{"compound": "freestanding (001)-oriented film of θ-phase Al2O3 (C2/m, 4 cation layers thick)", "system": "Miller indices referred to a 11.8 × 2.9 × 5.6 Å cell, clean surface", "method": "r2SCAN+rVV10", "remark": "not checked against measurements; it may have no barrier to the lower form; only metastable", "effective coordination number in cation layer 1 (counted from the face with the higher vacuum level)": 4.0, "effective coordination number in cation layer 2 (counted from the face with the higher vacuum level)": 4.9, "effective coordination number in cation layer 3 (counted from the face with the higher vacuum level)": 4.9, "effective coordination number in cation layer 4 (counted from the face with the higher vacuum level)": 4.1}
{"compound": "(110) slab in vacuum with 4 cation layers cleaved from bulk α-PbO2-type SnO2 (space group Pbcn)", "system": "indexing cell 4.7 Å × 5.7 Å × 5.2 Å, HF uptake of 2 per 39 Å² per side", "method": "r2SCAN+rVV10", "remark": "not checked against measurements", "effective coordination number in cation layer 1 (counted from the surface, mean of both faces)": 5.9, "effective coordination number in cation layer 2 (counted from the surface, mean of both faces)": 6.0}
{"compound": "a free-standing (111) film of 10 cation layers cut from polar orthorhombic (Pca21) Hf0.5Zr0.5O2", "system": "polar axis c, Hf and Zr in alternate planes, with 1 × (OH⁻ added on the positive face and H⁺ added on the negative face) per 45 Å² cell", "method": "r2SCAN+rVV10", "remark": "not checked against measurements", "effective coordination number in cation layer 1 (counted from the polarization's positive face)": 6.0, "effective coordination number in cation layer 2 (counted from the polarization's positive face)": 6.7, "effective coordination number in cation layer 3 (counted from the polarization's positive face)": 6.8, "effective coordination number in cation layer 4 (counted from the polarization's positive face)": 6.8, "effective coordination number in cation layer 5 (counted from the polarization's positive face)": 6.8, "effective coordination number in cation layer 6 (counted from the polarization's positive face)": 6.8}